Simulation summary

gas-phase reaction Pb(OEt)4 → Pb(OEt)3 + OEt | PBE0-D3(BJ) (remark: not checked against measurements) | bond dissociation enthalpy at 298 K 160.0 kJ/mol | reaction entropy at 298 K and 1 bar 206 J/(mol K)
Cl interstitial in 5:1:3 (In:Ga:Zn) amorphous In-Ga-Zn oxide, at a site where it rests at charge -1 as a chloride ion, with Cl bonded to Zn at 2.24 Å, Zn at 2.62 Å, In at 2.64 Å, Fermi level at the conduction band minimum, against ½Cl2 | HISS (remark: a learned potential made the glass; not checked against measurements; one site in one model; includes a lasting rearrangement of the glass) | formation energy (charge -1) -1.31 eV
substitutional N at the O site in low-density amorphous InGaZnO₄ (ρ = 4.75 g/cm³) | DD-PBE0 (remark: a learned potential made the glass; not checked against measurements, and a related check on crystals missed) | standard deviation over sites of the transition level (+1/-1) 0.20 eV | standard deviation over sites of the transition level above valence band (+1/-1) 0.27 eV
RuF(ads) on Si-precovered Ru(0001) with an Si areal density of 15.7 × 10^14 cm⁻², surface cell area 1.02 nm² | r2SCAN+rVV10//rev-vdW-DF2 (remark: the same calculation in rev-vdW-DF2 missed its lab check on clean surfaces; the layer is metastable) | formation energy (against Ru(s), HF(g) and H2(g)) -1.12 eV | change in adsorption energy from the clean surface (positive if weaker) -1.29 eV
(111)-oriented silicon in which every top surface atom carries one H atom, etch step (*Si)GeCl3 + H2O(g) → *SiH + GeCl3(OH)(g) (H2O breaking the last Ge-Si back bond), 1.15 nm² surface cell | transition-state theory on HSE06-D3(BJ)//r2SCAN+rVV10 with a CCSD(T) cluster correction (remark: r2SCAN+rVV10 missed its lab check on barriers) | log10 of the rate of crossing the barrier in s⁻¹ (from the gas at 1 Torr, per free site, 25 °C) -39.1 | log10 of the rate of crossing the barrier in s⁻¹ (from the gas at 1 Torr, per free site, 250 °C) -21.1 | log10 of the rate of crossing the barrier in s⁻¹ (from the gas at 1 Torr, per free site, 600 °C) -11.4 | log10 of the rate constant of crossing the barrier in s⁻¹ (from the adsorbed state, 25 °C) -33.1 | log10 of the rate constant of crossing the barrier in s⁻¹ (from the adsorbed state, 250 °C) -14.1
[Mn(OH)(H₂O)₅]²⁺(aq), six-coordinate octahedral, quintet spin state | B3LYP-D4/C-PCM with no outer waters | O-H bond length of the most positive H 0.974 Å | zero-point energy 358.6 kJ/mol | coordination number of Mn 6
the reaction TaNI* → TaN* + I* on N-terminated ε-TaN(10-11) | rev-vdW-DF2 | Ta-I distance in the transition state (breaking bond) 3.04 Å | magnitude of the transition state's imaginary frequency (rigid slab) 9 cm-1 | net Bader charge on the adsorbate in the transition state -0.94 e | zero-point correction to the forward barrier -0.01 eV
h-BN [P6₃/mmc, hexagonal], H interstitial (Hᵢ), at the measured lattice, charge +1, C3v symmetry, local vibrational mode: the only one, mainly a stretch of N-H | HSE06 | harmonic wavenumber 3225 cm-1
MoSi2 [I4/mmm], C11b structure, in biaxial tension in (110), equal strains in the plane, free along its normal | r2SCAN (remark: past the first instability in r2SCAN) | distance between the Si-Si neighbours that the load stretches most (at 10% biaxial strain) 2.935 Å | distance between the Si-Si neighbours that the load stretches most (at 12% biaxial strain) 3.000 Å | distance between the Si-Si neighbours that the load stretches most (at 14% biaxial strain) 3.068 Å | distance between the Si-Si neighbours that the load stretches most (at 16% biaxial strain) 3.139 Å | distance between the Si-Si neighbours that the load stretches most (at 18% biaxial strain) 3.217 Å
a-InGaO (In:Ga = 1:5), Ga atom (neighbours O at 1.83, 1.91 and 1.91 Å; nearest metal Ga at 3.04 Å; 1.8 Å from the defect) with the most spin in its sphere at an O vacancy (charge +1; the missing O was bonded to 3 Ga; nearest metals Ga at 1.8 Å, Ga at 1.8 Å, Ga at 2.1 Å, Ga at 3.6 Å and Ga at 3.7 Å) | r2SCAN (remark: a learned potential made the glass; this form is never the stable one in HSE06) | net s spin on the atom (in its PAW sphere) 0.125 electrons | net p spin on the atom (in its PAW sphere) 0.101 electrons | net d spin on the atom (in its PAW sphere) 0.009 electrons
bare RuAl(110), surface Ru atom (bonded to 6 Al and 4 Ru, and to N of the adsorbate; level with the adsorbate-free surface's top heavy atom; one of 2 alike) beside intact adsorbed NH, coverage 1.00 per nm² | r2SCAN on r2SCAN+rVV10 geometries | Bader charge of Ru (ground state) -1.17 e | Bader charge of Ru (with the core hole, counting its charge) -1.14 e
chlorine–titanium neutral-atom pair in isolation, lowest electronic state found, unrestricted calculation | scalar-relativistic r2SCAN | net number of unpaired spins (1.3 Å apart) 1 | net number of unpaired spins (1.4 Å apart) 1 | net number of unpaired spins (1.5 Å apart) 1 | net number of unpaired spins (1.6 Å apart) 1 | net number of unpaired spins (1.8 Å apart) 3 | net number of unpaired spins (2 Å apart) 3
V_O + H near the interface of a-HfO₂ on a-In₂O₃, 5.4 Å deep in a-HfO₂, measured from interface 1 | HISS (remark: one site in one model; a nearby site is lower; a lower state of another sort isn't counted; a lower structure may be missing; the passivant doesn't stay bonded at the defect; includes a wider rearrangement of the stack; not checked against measurements) | passivation reaction energy (negative if exothermic) exchanging atoms with H2 molecules (Fermi level at mid-gap of amorphous In2O3) -4.02 eV
rutile SnO₂, Li substituting for Sn (Li_{Sn}), net charge -3 per defect, number density 1 x 10^20/cm^3, scattering by free charge carriers excluded | PBEsol (partly with r2SCAN force constants) + T-matrix and Boltzmann transport (remark: the same calculation in r2SCAN missed its lab check on dopants that give free carriers) | mean phonon-defect scattering rate from the mass change alone (1.5 THz) 0.71 ns⁻¹ | mean phonon-defect scattering rate from the mass change alone (2 THz) 2.3 ns⁻¹ | mean phonon-defect scattering rate from the mass change alone (3 THz) 13 ns⁻¹ | mean phonon-defect scattering rate from the mass change alone (4 THz) 38 ns⁻¹ | mean phonon-defect scattering rate from the mass change alone (6 THz) 54 ns⁻¹ | mean phonon-defect scattering rate from the mass change alone (8 THz) 58 ns⁻¹
gas-phase negative ion formation via e⁻ + AlH(PH₃) → Al(PH₃) + H⁻ | ωB97M-V//ωB97X-D3(BJ) (remark: not checked against measurements) | thermochemical threshold energy at 0 K 2.31 eV
an isolated pair of neutral Si and Pt atoms, lowest electronic state found, head-on collision, by centre-of-mass energy | scalar-relativistic Hartree-Fock (remark: not checked against measurements) | distance of closest approach (at 1000 eV) 0.575 Å | distance of closest approach (at 3000 eV) 0.4022 Å
layered hexagonal (held flat) GaN with Sc on 33.3% of the cation sites, clamped to the wurtzite phase's (0001) plane at -1% biaxial strain, one quasi-random Ga32Sc16N48 cell | r2SCAN+rVV10 | effective coordination number of Ga 3.1 | mean bond length of Ga 1.848 Å | effective coordination number of Sc 3.9 | mean bond length of Sc 2.027 Å | effective coordination number of N 3.1 | mean bond length of N 1.892 Å
vapor-phase Te(SH)₂ splitting into neutral Te(SH) and SH fragments | PBE0-D3(BJ)//ωB97X-D3(BJ) (remark: not checked against measurements) | bond dissociation energy at 0 K 2.21 eV
InP(110) (clean surface), C atom (bonded to O and 2 C; one of 2 alike) of intact adsorbed acetylacetone (enol), at a coverage of 0.68/nm² | r2SCAN ΔSCF on r2SCAN+rVV10 geometries (remark: its lab check passed, but had no case like this; less sure, as electrons probably drifted into a level that the hole pulls down) | core-level C 1s binding energy (from the vacuum level of the adsorbate-free surface, calibrated to one measured line) 291.89 eV
W(110) (clean surface), reaction SiMe2(C2H4CF3)(NMe2) → SiC6H13NF3* + CH3* (SiMe2(C2H4CF3)(NMe2) = (dimethylamino)dimethyl(3,3,3-trifluoropropyl)silane), 1.13 nm² supercell | optB88-vdW//r2SCAN+rVV10 (remark: not checked against measurements) | reaction energy (from the separated reactants to the adsorbed products, with the surface annealed) -2.54 eV
the gas-phase dissociation AsH2(OMe)⁻ → AsH2 + OCH3⁻ | ωB97M-V//ωB97X-D3(BJ) (remark: not checked against measurements; the ion is at best metastable) | dissociation energy at 0 K 0.91 eV
β-Si₃N₄ [P6₃/m, hexagonal], As substituting for Si (As_{Si}), total magnetic moment 1 μB for q = 0 and 0 μB for q = -1, metastable configuration at q = 0 | HISS (remark: it has rearranged away from the named sites; one charge is never the lowest (negative U); this method missed its lab check) | transition level above valence band (0/-1) 2.27 eV | transition level below conduction band (0/-1) 4.36 eV
m-HfO₂, H-H pair (Hᵢ–Hᵢ), total magnetic moment 1 μB for q = -1 and 0 μB for q = -2, metastable configuration at q = -2 | HSE06 (remark: one charge is never the lowest (negative U); the pair isn't bound at some charges; such energies were too low in their lab check) | vertical photoionization energy (electron release from charge -2) 4.42 eV
amorphous In-Ga-Zn oxide (In:Ga:Zn = 3:1:2), O atom (bonded to 1 In, 1 Ga and 1 Zn; to 1 In, 1 Ga and 2 Zn without the defect; 3.10 Å from the defect) at interstitial H (charge +1; as a hydroxyl; nearest metals In at 2.5 Å, Zn at 2.5 Å, Zn at 2.5 Å, Ga at 2.7 Å and Ga at 3.0 Å) | r2SCAN (remark: not checked against measurements; a learned potential made the glass; without the cell's charged background, about 0.2 eV higher per unit of positive charge; with the core hole its sign may differ) | initial-state O 1s binding-energy shift (relative to its element's mean in the defect-free film) 0.15 eV | initial-state O 1s binding-energy shift (relative to the same atom without the defect) -0.28 eV
the reaction Ru(acac)2(CO)2(g) + 10 SiHCl3(g) → RuSi(s) + 5 SiCl4(g) + 4 SiCl2(g) + 5 C2H2(g) + 2 CO(g) + 2 H2(g) + 2 HCl(g) + 4 H2O(g), acac: acetylacetonate | optB88-vdW//rev-vdW-DF2 (remark: this method missed its lab check, putting depositions too far uphill) | electronic reaction energy 20.15 eV | reaction free energy with each gas at 1 bar (200 °C) 10.12 eV | reaction free energy with each gas at 1 bar (300 °C) 8.20 eV | reaction free energy with each gas at 1 bar (400 °C) 6.30 eV
self-trapped holes (a peroxide at charge +2) in amorphous In-Ga oxide (In:Ga = 2:1), on atoms within a few Å of an O site at the top of the valence band, originally bonded to Ga at 1.81 Å, In at 2.08 Å, In at 2.14 Å, Fermi level at the conduction band minimum, against the perfect film | HSE06 (remark: a learned potential made the glass; not checked against measurements, and a related check on crystals missed; one site in one model) | formation energy (charge +2) 2.25 eV
HBr/NiSi(010), clean surface, Pnma setting (b shortest), coverage 0.89 per nm², reacted: split into Br (on Si) and H (on Si), 1 Br-H bond opened | r2SCAN+rVV10 (remark: not checked against measurements; the thin slab distorts; the surface is metastable, as it has a lower form; other products may be lower) | reactive adsorption energy from the gas (negative if exothermic) -2.37 eV
gas-phase formation of SiHCl(CH₃)₂ and SiH₂ClCH₃ from SiH(CH₃)₃ and SiH₂Cl₂ via ligand exchange | r2SCAN-D4//ωB97X-D3(BJ) (remark: not checked against measurements) | activation enthalpy at 298 K (from separated reactants, singlet path) 218.6 kJ/mol
uncovered MgO (100) crystal face, etch step COF2(g) → COF (on 1 Mg and 1 O) + F (on 2 Mg) (COF2 breaking its C-F bond), 1.41 nm² surface cell | r2SCAN+rVV10 (remark: the product is barely a minimum) | zero-point correction to the reaction energy (from the separated reactants to the product) 0.03 eV
electron-induced loss of a singly charged iodine cation from gas-phase SbI₂ leaving neutral SbI and 2 free electrons | r2SCAN-D4//ωB97X-D3(BJ) (remark: not checked against measurements) | thermochemical threshold energy at 0 K 12.46 eV
gaseous Ir(SiH3)(CO)4, name: tetracarbonyl(silyl)iridium | r2SCAN-D4//ωB97X-D3(BJ) (remark: not checked against measurements) | vertical ionization energy 9.10 eV | adiabatic ionization energy 7.93 eV | adiabatic electron affinity 1.22 eV | anion vertical detachment energy 2.24 eV
MoCl₄ [P3̄1m, trigonal] | r2SCAN+rVV10//rev-vdW-DF2 (remark: not checked against measurements; has imaginary modes; open d shells are described poorly without a U) | harmonic free energy of formation at 200 °C (from solid Mo and Cl2 gas at 1 bar) -0.781 eV/atom | harmonic free energy of formation at 300 °C (from solid Mo and Cl2 gas at 1 bar) -0.718 eV/atom | harmonic free energy of formation at 400 °C (from solid Mo and Cl2 gas at 1 bar) -0.655 eV/atom